Computed values

crystal, symmetry, system, theory, remark, surface energy [J/m^2]
NbSrO3, No. 167, "(11-20) facet, 8.5-Å-thick slab", PBEsol, -, 1.39
Mg3S2Se, Cc, "(010) surface, 12.2 Å film", HSE06, -, 0.55
CaSrO2, No. 123, "(110) facet, 22.3-Å-thick slab", LDA, doubtful: it includes the strain energy of another functional's geometry, 0.82
Ga4Rh5Ti, No. 123, "(110) facet, 4.2-Å-thick slab", PBEsol, -, 1.81
HgZnO2, I-42d, "(110) surface, 5.3 Å film", PBEsol, -, 0.51
AuPt, No. 65, "(100) facet, 6.9-Å-thick slab", r2SCAN+SOC, -, 1.90
RbCuFCl2, I4/mcm, "(100) surface, 14.6 Å film", LDA, doubtful: it includes the strain energy of another functional's geometry, 0.32
ZnW4Ta5, No. 123, "(101) facet, 9.5-Å-thick slab", SevenNet-l3i5 (machine-learned potential), -, 3.27
CaZn2P2, P-3m1, "(10-11) surface, 6.1 Å film", LDA, doubtful: it includes the strain energy of another functional's geometry, 1.08
Ir6Sc2B, No. 225, "(111) facet, 9.2-Å-thick slab", r²SCAN, -, 2.59
Sn4AgPd2, No. 166, "(10-11) facet, 11.2-Å-thick slab", MACE-MPA-0 (machine-learned potential), -, 0.58
AuPt2Ca3, No. 65, "(100) facet, 4.9-Å-thick slab", PET-MAD-S 1.6 (machine-learned potential), -, 0.69
AlRu4Ta2Ti, No. 123, "(110) facet, 6.6-Å-thick slab", r²SCAN, -, 2.56
SrCoAsO6, P312, "(11-20) surface, 4.9 Å film", r²SCAN, -, 0.63
Al2Co3Ti, No. 65, "(010) facet, 6.1-Å-thick slab", PET-OMat-S (machine-learned potential), -, 2.10
TiRh2Al3, P4/mmm, "(110) surface, 6.2 Å film", HSE06, doubtful: it includes the strain energy of another functional's geometry, 2.04
MoVN, No. 129, "(100) facet, 5.8-Å-thick slab", PBEsol, -, 2.81
Cu2Ca2PAs, No. 187, "(11-20) facet, 8.1-Å-thick slab", HSE06, doubtful: it includes the strain energy of another functional's geometry, 1.04
NaRbSe, No. 129, "(100) facet, 12.0-Å-thick slab", LAK, doubtful: it includes the strain energy of another functional's geometry, 0.40
Mg2CaS3, No. 71, "(010) facet, 13.5-Å-thick slab", PET-OMat-S (machine-learned potential), -, 0.35
Al7La6, No. 166, "(10-11) facet, 9.9-Å-thick slab", HSE06, doubtful: it includes the strain energy of another functional's geometry, 1.04
CoTa5, No. 65, "(100) facet, 9.1-Å-thick slab", N12, doubtful: it includes the strain energy of another functional's geometry, 2.56
NiRu2Hf3, No. 123, "(110) facet, 11.3-Å-thick slab", optB86b-vdW, doubtful: it includes the strain energy of another functional's geometry, 2.29
InZnNO, No. 29, "(100) facet, 5.9-Å-thick slab", r²SCAN, -, 1.11